DFT (PBEsol) predicts that CuRu₂NbTa₂ in P4mm has a resistivity times mean free path, ρλ (along c) of 40.01 10⁻¹⁶ Ω m², a Poisson's ratio (Hill average) of 0.360, a longitudinal speed of sound in a polycrystal of 5.010 km/s, a transverse speed of sound in a polycrystal of 2.341 km/s and an elastic Debye temperature of 316.0 K.
DFT (PBEsol) predicts that Ag₃YP in P4mm (at the lattice parameters of YPt₃P) has a resistivity times mean free path, ρλ (along c) of 17.53 10⁻¹⁶ Ω m².
r2SCAN meta-GGA gives YCu3B2 in P6/mmm a resistivity times mean free path, ρλ (along c) of 7.193 10⁻¹⁶ Ω m².
r2SCAN meta-GGA gives Ga₂ZnCu₃ in P4/mmm a resistivity times mean free path, ρλ (along c) of 12.98 10⁻¹⁶ Ω m².